DFT results

r²SCAN+rVV10 gives octylphosphonic acid adsorbed on amorphous HfO2 surface bearing 6.7 OH groups per nm² (supercell area of 2.39 nm²) (remark: one patch of a glass that a learned potential made) a d_min(O_molecule–Hf_surface) of 2.15 Å, a d_min(H_molecule–O_surface) of 1.46 Å, a percentage elongation of the most stretched O-H bond of the adsorbate of 9 % and a sum of the Bader net atomic charges over the adsorbed molecule of -0.06 e.

transition-state theory on rev-vdW-DF2//r²SCAN+rVV10 predicts that the reaction O-H* + MoCl5 → O-MoCl4* + HCl on Si(100)-(2×1):OH,H (one pair per dimer, OH confined to one side of the dimer row) (supercell area 1.18 nm², p_gas = 10 Pa) (remark: this method missed its lab check on sticking probabilities; a lower, reacted state exists; includes a surface proton's move; other bonds change too) has an activation energy for reaction out of the adsorbed state from the Arrhenius equation at 250 °C of 0.73 eV and a log10 of the surface reaction rate constant relative to the adsorbed state, k in s⁻¹, T = 250 °C of 7.6.

transition-state theory on rev-vdW-DF2//r²SCAN+rVV10 predicts that the reaction Ru(tmm)(CO)3 → Ru(tmm)(CO)2* + CO* (Ru(tmm)(CO)3 = tricarbonyl(trimethylenemethane)ruthenium) at a full inhibitor layer of p-toluidine (bound by toluidine → C7H8N* + ½ H2; 4.0 per nm²) on clean Cu(111) (supercell area 1.48 nm², p_gas = 10 Pa) (remark: not checked against measurements; a surface atom is drawn up, over an unknown barrier; an unconfirmed saddle; the inhibitors move aside, over an unknown barrier; the product can fall back, so it assumes a further step that takes 1 s; with estimated vibrations) has a log10 of net reaction events per site per second at 150 °C, disregarding competing reactions of -29.1, a log10 of net reaction events per site per second at 250 °C, disregarding competing reactions of -26.1 and a log10 of net reaction events per site per second at 350 °C, disregarding competing reactions of -24.0.

r²SCAN+rVV10 gives the reaction O-H* + RuCpEt(CO)2 → O-RuEt(CO)2* + CpH (RuCpEt(CO)2 = dicarbonyl(cyclopentadienyl)(ethyl)ruthenium) on wurtzite-type CoO(0001) surface with a bridging OH coverage of 5.7 nm⁻² (model of the native oxide of Co) (supercell area of 1.40 nm²) (remark: this method missed its lab check on barriers) a barrier height measured from the adsorbed state of 1.23 eV and an E_TS relative to the separated reactants of 0.35 eV.

transition-state theory on optB88-vdW//r²SCAN+rVV10 predicts that MoO2Cl2 adsorbed on a full inhibitor layer of benzaldehyde (bound by benzaldehyde → benzaldehyde*; 2.2 per nm²), less one molecule per cell, on clean TiN(100) surface (supercell area of 1.78 nm²) (remark: not checked against measurements; with estimated vibrations) has an E_a(molecular desorption, 400 °C) in the Arrhenius rate law of 4.23 eV, a log10 of the rate coefficient for molecular desorption in s⁻¹ at 250 °C of -21.7, a log10 of the rate coefficient for molecular desorption in s⁻¹ at 400 °C of -12.6 and a log10 of the rate coefficient for molecular desorption in s⁻¹ at 550 °C of -6.8.

transition-state theory on r²SCAN+rVV10 gives the reaction O-[C3H9Si]* + TiCl4 → O-TiCl3* + [C3H9Si]Cl at a full inhibitor layer of (dimethylamino)trimethylsilane (bound by SiMe3(NMe2) + H* → SiC3H9* + C2H7N; 3.4 per nm²), less one molecule per cell, on amorphous TiO2 surface bearing 4.1 OH groups per nm² (supercell area 1.46 nm², p_gas = 10 Pa) (remark: not checked against measurements; one patch of a glass that a learned potential made; with estimated vibrations) a log10 of net reaction events per site per second at 150 °C, disregarding competing reactions of -4.0, a log10 of net reaction events per site per second at 250 °C, disregarding competing reactions of -3.4 and a log10 of net reaction events per site per second at 350 °C, disregarding competing reactions of -3.0.

optB88-vdW//r²SCAN+rVV10 predicts that the reaction O-H* + InCp → O-In* + CpH (InCp = (cyclopentadienyl)indium) at a full inhibitor layer of (dimethylamino)trimethylsilane (bound by SiMe3(NMe2) + H* → SiC3H9* + C2H7N; 2.7 per nm²), less one molecule per cell, on amorphous Al2O3 surface bearing 7.2 OH groups per nm² (supercell area of 1.11 nm²) (remark: not checked against measurements; one patch of a glass that a learned potential made; the slab has a lower form) has an E_TS relative to the separated reactants of -0.30 eV, a barrier height measured from the adsorbed state of 0.74 eV, an increase in TS energy caused by the inhibitor, relative to the uninhibited surface, each at its best site of -0.02 eV, a ΔE_rxn (separated reactants → adsorbed products) of -1.45 eV and a reaction energy from the separated reactants to the separated products of -0.72 eV.

transition-state theory on rev-vdW-DF2//r²SCAN+rVV10 predicts that tris(tert-butoxy)(hydroxy)silane adsorbed on a full inhibitor layer of aniline (bound by aniline → C6H6N* + ½ H2; 2.6 per nm²) on clean Mo(110) (supercell area 1.54 nm², p_gas = 10 Pa) (remark: not checked against measurements; with estimated vibrations) has a base-10 logarithm of the equilibrium fractional coverage of the intact adsorbate at 250 °C, without reactions of -8.5.

rev-vdW-DF2//r²SCAN+rVV10 predicts that tricarbonyl(trimethylenemethane)ruthenium adsorbed on a full inhibitor layer of ethanol (bound by EtOH + OH* → C2H5O* + H2O; 4.5 per nm²), less one molecule per cell, on hydroxylated ZrO2(-111) in the monoclinic phase, with 4.5 bridging OH/nm² (supercell area of 1.33 nm²) (remark: not checked against measurements) has an adsorption energy for molecular (undissociated) adsorption, negative if favorable of -0.68 eV.

transition-state theory on r²SCAN+rVV10 predicts that H2 adsorbed on β-Si3N4(0001) with 6.0 OH and 6.0 NH per nm², carrying the product of O-H* + RuCpEt(CO)2 → O-Ru(C5H5)(CO)2* + C2H6 (supercell area of 1.50 nm²) (remark: not checked against measurements; the slab has a lower form) has a lg(A/s⁻¹) for desorption of the undissociated molecule, T = 250 °C of 12.8, a log10 of the rate coefficient for molecular desorption in s⁻¹ at 250 °C of 13.0, a log10 of the rate coefficient for molecular desorption in s⁻¹ at 350 °C of 12.9 and a log10 of the rate coefficient for molecular desorption in s⁻¹ at 450 °C of 12.9.

transition-state theory on ωB97M-V//r²SCAN+rVV10 gives (ethylcyclopentadienyl)(pyrrolyl)ruthenium adsorbed on a full inhibitor layer of (dimethylamino)trimethylsilane (bound by SiMe3(NMe2) + H* → SiC3H9* + C2H7N; 2.8 per nm²), less one molecule per cell, on amorphous SiO2 surface bearing 4.1 OH groups per nm² (supercell area 1.45 nm², p_gas = 10 Pa) (remark: not checked against measurements; one patch of a glass that a learned potential made; the slab has a lower form; with estimated vibrations) a base-10 logarithm of the equilibrium fractional coverage of the intact adsorbate at 250 °C, without reactions of -6.8.

transition-state theory on r²SCAN+rVV10 gives the reaction Ru(tmm)(CO)3 → Ru(tmm)(CO)2* + CO (Ru(tmm)(CO)3 = tricarbonyl(trimethylenemethane)ruthenium) at a full inhibitor layer of acetic acid (bound by AcOH + OH* → C2H3O2* + H2O; 4.1 per nm²) on amorphous MoO3 with 4.1 OH per nm² (a model of molybdenum's native oxide) (1.46 nm² cell, gas at 10 Pa) (remark: not checked against measurements; a structure isn't fully relaxed; from a constrained structure, not a true saddle; one patch of a glass that a learned potential made; the reference layer relaxed to a lower form; with estimated vibrations) a log10 of the forward prefactor in s⁻¹ at 250 °C, with the adsorbed state as the initial state of 14.0, a log10 of the surface reaction rate constant relative to the adsorbed state, k in s⁻¹, T = 250 °C of -3.2 and a log10(k_rev/s⁻¹) at 250 °C of 5.9.

r²SCAN+rVV10 predicts that the reaction Mo(PhEt)* + H2 → MoH(PhEt·H)* on AlN(0001), with NH2 on three in four of the top Al atoms and NH3 on the rest, carrying the product of Mo(PhEt)2 → Mo(PhEt)* + PhEt (supercell area of 1.00 nm²) (remark: not checked against measurements; a higher saddle may lie on the way; a lower path may exist; its electronic state is in doubt; the adsorbed and transition states count from slightly different forms of the surface; the polar slab has an unscreened field; the precursor's own reaction is doubtful; the reference surface relaxed to a lower form) has a barrier height measured from the adsorbed state of 0.77 eV.

transition-state theory on optB88-vdW//r²SCAN+rVV10 predicts that the reaction Al(iBu)3 → Al(iBu)2* + iBu* (Al(iBu)3 = triisobutylaluminium) at a full inhibitor layer of aniline (bound by aniline → C6H6N* + ½ H2; 1.9 per nm²), less one molecule per cell, on clean Ru(0001) (supercell area 1.57 nm², p_gas = 10 Pa) (remark: not checked against measurements; from a constrained structure, not a true saddle; the product can fall back, so it assumes a further step that takes 1 s; with estimated vibrations) has a log10 of net reaction events per site per second at 150 °C, disregarding competing reactions of 4.2, a log10 of net reaction events per site per second at 250 °C, disregarding competing reactions of 4.1 and a log10 of net reaction events per site per second at 350 °C, disregarding competing reactions of 3.7.

r²SCAN+rVV10 predicts that the reaction [C6H5N]H* + Hf(NEtMe)4 → [C6H5N]Hf(NEtMe)3* + HNEtMe (Hf(NEtMe)4 = tetrakis(ethylmethylamido)hafnium) at a full inhibitor layer of aniline (bound by aniline → C6H6N* + ½ H2; 2.7 per nm²) on bare W(110) (1.48 nm² cell) (remark: not checked against measurements) has an E_TS relative to the separated reactants of -0.20 eV, a barrier height measured from the adsorbed state of 0.84 eV, a ΔE_rxn (separated reactants → adsorbed products) of -0.41 eV and a reaction energy from the separated reactants to the separated products of -0.47 eV.

transition-state theory on r²SCAN+rVV10 gives the reaction O-H* + Ru(tmm)(CO)3 → O-Ru(CO)3(tmm·H)* (Ru(tmm)(CO)3 = tricarbonyl(trimethylenemethane)ruthenium) at a full inhibitor layer of aniline (bound by aniline + OH* → C6H6N* + H2O; 4.3 per nm²) on amorphous InGaZnO4 surface bearing 6.9 OH groups per nm² (supercell area 1.16 nm², p_gas = 10 Pa) (remark: not checked against measurements; from a constrained structure, not a true saddle; one patch of a glass that a learned potential made; the slab has a lower form; with estimated vibrations) an activation energy for reaction out of the adsorbed state from the Arrhenius equation at 250 °C of 3.51 eV, a log10 of the forward prefactor in s⁻¹ at 250 °C, with the adsorbed state as the initial state of 12.9, a log10 of the surface reaction rate constant relative to the adsorbed state, k in s⁻¹, T = 250 °C of -20.9 and a log10 of the reactive sticking probability at 250 °C of -33.9.

transition-state theory on optB88-vdW//r²SCAN+rVV10 (no better than guessing on published processes) gives the initial uptake of tricarbonyl(trimethylenemethane)ruthenium with no inhibitor on bare Cu(110) vs. a-SiO2 (4.1 OH/nm²) (precursor pressure of 10 Pa) (remark: r2SCAN+rVV10 missed its lab check on sticking probabilities; first steps on ideal surfaces, not a film's selectivity; one patch of a glass that a learned potential made; the reference surface relaxed to a lower form; the slab has a lower form; this approach missed its lab check on selectivity; uptake on Cu(110) may be too high) a log10 of the relative uptake rate on Cu(110) versus SiO2 at 150 °C of 4.6.

transition-state theory on optB88-vdW//r²SCAN+rVV10 gives tetrakis(dimethylamido)hafnium adsorbed on a full inhibitor layer of butylphosphonic acid (bound by BuPO3H2 → PC4H10O3* + ½ H2; 4.8 per nm²), less one molecule per cell, on clean Pt(111) (supercell area of 1.67 nm²) (remark: not checked against measurements; the reference layer relaxed to a lower form; with estimated vibrations) an E_a(molecular desorption, 250 °C) in the Arrhenius rate law of 1.54 eV, a log10 of the rate coefficient for molecular desorption in s⁻¹ at 150 °C of 4.6, a log10 of the rate coefficient for molecular desorption in s⁻¹ at 250 °C of 8.1 and a log10 of the rate coefficient for molecular desorption in s⁻¹ at 350 °C of 10.5.

transition-state theory on rev-vdW-DF2//r²SCAN+rVV10 predicts that the reaction MoF6 → MoF5* + F* on Ge(100)-(2×1) with H-Ge-Ge-H surface dimers (one H per dimer atom) (supercell area 1.28 nm², p_gas = 10 Pa) (remark: this method missed its lab check on sticking probabilities; a structure isn't fully relaxed; an electron probably moves on adsorption; its electronic state is in doubt; with estimated vibrations) has a log10 of the surface reaction rate constant relative to the adsorbed state, k in s⁻¹, T = 250 °C of -6.6.

transition-state theory on optB88-vdW//r²SCAN+rVV10 predicts that the reaction Ru(EtCp)2 → C14H17Ru* + H* (by C-H scission; Ru(EtCp)2 = bis(ethylcyclopentadienyl)ruthenium) at a full inhibitor layer of aniline (bound by aniline → C6H6N* + ½ H2; 4.3 per nm²) on clean NiAl(110) surface (supercell area 0.92 nm², p_gas = 10 Pa) (remark: not checked against measurements; from a constrained structure, not a true saddle; with estimated vibrations) has an activation energy for reaction out of the adsorbed state from the Arrhenius equation at 250 °C of 3.87 eV, a log10 of the surface reaction rate constant relative to the adsorbed state, k in s⁻¹, T = 250 °C of -23.3 and a log10 of the reactive sticking probability at 250 °C of -32.8.

r²SCAN+rVV10 predicts that the reaction Ge-H* + Ru(EtCp)2 → Ge-Ru(EtCp)* + EtCpH (Ru(EtCp)2 = bis(ethylcyclopentadienyl)ruthenium) on Si0.5Ge0.5(100)-(2×1):H (1 H per dimer atom) (supercell area of 1.22 nm²) (remark: one random arrangement of the alloy) has a d_TS(H–C) of the bond formed in the reaction of 1.14 Å, a d_TS(Ru–Ge) of the bond formed in the reaction of 3.95 Å, a Ge–H separation at the saddle point for the bond that breaks of 2.99 Å, a Ru-C interatomic distance at the TS geometry (min. of 5 bonds broken in the reaction) of 2.19 Å, a longest ruthenium–carbon distance in the transition state among the 5 such bonds broken in the reaction of 2.33 Å and a TS imaginary frequency (lower bound) of 317 cm⁻¹.

r²SCAN+rVV10 gives the reaction O-H* + MoO2Cl2 → O-MoO2Cl* + HCl at a full inhibitor layer of butylphosphonic acid (bound by BuPO3H2 + OH* → PC4H10O3* + H2O; 1.4 per nm²) on OH-terminated a-WO3 (4.1 OH/nm²) as a model for tungsten native oxide (supercell area of 1.46 nm²) (remark: an unconfirmed saddle; one patch of a glass that a learned potential made) a H–Cl distance between the reacting atoms in the transition state of 1.35 Å, a Mo–O distance between the reacting atoms in the transition state of 1.79 Å, an O–H distance between the reacting atoms in the transition state of 1.52 Å and a Mo–Cl distance between the reacting atoms in the transition state of 3.26 Å.

transition-state theory on r²SCAN+rVV10 (no better than guessing on published processes) gives the initial uptake of Ge2H6 with no inhibitor on Si(110) bearing one H per top Si atom, paired against amorphous SiO2 with an OH coverage of 4.1 nm⁻² (precursor pressure of 10 Pa) (remark: this method missed its lab check on sticking probabilities; first steps on ideal surfaces, not a film's selectivity; one patch of a glass that a learned potential made; the slab has a lower form; this approach missed its lab check on selectivity; uptake on H-terminated Si(110) is rough) a lg(uptake rate on H-terminated Si(110) / uptake rate on SiO2) at 400 °C of -6.8, a lg(uptake rate on H-terminated Si(110) / uptake rate on SiO2) at 500 °C of -5.8 and a lg(uptake rate on H-terminated Si(110) / uptake rate on SiO2) at 600 °C of -5.0.